Calculated properties

B2 InNi
functional: derived from the RPA on formation and cohesion (on PBEsol's orbitals)
RPA formation energy of the compound per In atom: -0.29 eV